Computed values

TiCo2IrSi5 (P3m1), +0.5% biaxial strain in the (0001) plane | HSE | calculated bandgap energy: 0.0 eV
orthorhombic manganese iron gallium germanide Mn4Fe2GaGe (Pmmm, #47) | GGA-PBEsol | ΔEf: -0.1 eV atom⁻¹
orthorhombic C4H11NO2Se (Pmn2_1, #31), lattice parameters set to C4H11NO2S values | TASK | direction-averaged hole mass mh (harmonic mean): 1.458 m_0
CoPt2Ni5 (I4/mmm) | GGA-PBEsol | atomic volume: 12 Å³/atom
cubic PtSbS (P2_13, #198), at 2 GPa | HSE | atomic volume: 20 Å³/atom
monoclinic barium zirconium titanium oxide BaZrTi2O7 (C2, #5) | HSE | D_calc: 4.308 g cm⁻³ | avg. NN distance rNN: 1.897 angstrom | lattice parameter along the a axis: 7.516 angstrom | unit-cell edge length b: 9.119 angstrom | c: 4.984 angstrom | lattice angle β of the conventional cell: 100.1 degrees
beta1-Ni3Si | MS2 | density of states N(E) averaged over approximately EF ± 0.2 eV: 0.552 states/eV per atom | mean Fermi speed: 1.675 10⁵ m/s
monoclinic W-Mo compound W5Mo (C2/m, #12), (100)-plane biaxial strain: +3.6% | optB88-vdW | density of states N(E) averaged over approximately EF ± 0.2 eV: 0.543 states/eV per atom
Mg2CdZnTe4 (I-42m) | HSE | total-energy difference E − E(ordered P-4m2): -2.758 meV atom⁻¹
rhombohedral scandium iron vanadium oxide Sc2FeVO6 (R3, #146), (0001)-plane biaxial strain: -1.6% | PET-OMat-S (machine-learned potential) | atomic volume: 11 Å³/atom
tetragonal CrGeAl2 (I4/mmm, #139), at 20 GPa | CHGNet 0.3.0 (machine-learned potential) | atomic volume: 13 Å³/atom
SrFeCr2O8 (P-3m1) | HSE | total magnetic moment per atom: 0.3 μB per atom
rhombohedral scandium gallium aluminum nitride Sc3Ga2Al2N7 (R3m, #160), +2.4% uniaxial deformation along [11-20] | r²SCAN0 | calculated lowest direct band-gap energy E_dir: 3.500 eV
orthorhombic ordered Sn0.5Ge0.5 (Amm2, #38), -1% uniaxial deformation along [100] | DFT-LDA | calculated bandgap energy: 0.0 eV
orthorhombic CuSbS (Pmn2_1, #31) | r²SCAN | atomic volume: 20 Å³/atom
cubic Mg-Hf-Ni compound MgHfNi4 (F-43m, #216) | BEEF-vdW | Voigt-Reuss-Hill Poisson ratio ν_VRH: 0.298 | longitudinal acoustic velocity (polycrystalline average): 5.211 km s⁻¹ | polycrystalline transverse sound velocity: 2.796 km s⁻¹ | θD from the mean sound velocity: 390.3 K